First-principles data

compound	case	functional	remark	binding energy E_b of the nitrogen 1s level with respect to the vacuum level of the surface without adsorbates (calibrated to one measured line) [eV]
a-HfO2 (6.7 OH/nm²)	N atom (bonded to 2 C and Si, and to Hf of the surface) of intact adsorbed SiH3(NEt2), coverage 0.84 per nm²	r²SCAN ΔSCF on r²SCAN+rVV10 geometries	its lab check passed, but had no case like this; one small patch, and a learned potential made the glass	403.53